First-principles data

DFT (r2SCAN) predicts that Ni$_3$Ga$_7$ (Im$\bar{3}$m) has a nickel 3d occupation number per atom of 8.9, a mean energy of the filled nickel 3d states measured from the Fermi level of -2.24 eV, a gallium 4s occupation number per atom of 1.2, a mean energy of the filled gallium 4s states measured from the Fermi level of -6.20 eV, a gallium 4p occupation number per atom of 2.0 and a mean energy of the filled gallium 4p states measured from the Fermi level of -4.00 eV.
DFT (r2SCAN) gives the 237Np nuclear gamma resonance (NGR) spectrum of CsNaNpCl$_6$ (P$\bar{3}$1c) a Np Mössbauer shift δ (w.r.t. NpAl$_2$) of -5 mm/s.
DFT (r2SCAN) predicts that Dy$_4$NiGa$_{12}$ (Im$\bar{3}$m) has an incompressibility of 87 GPa.
DFT (r2SCAN) predicts that K$_2$(OH)Br (P2$_1$/m) has an incompressibility of 19 GPa.